First-principles data

Al4GaAs5 (Cm), under uniaxial strain of -2% in the [001] direction by DFT-r2SCAN → mean atomic volume 22.6 Å³/atom
SnTiS2Se2 (P3m1) by optB86b-vdW → mean atomic volume 22.6 Å³/atom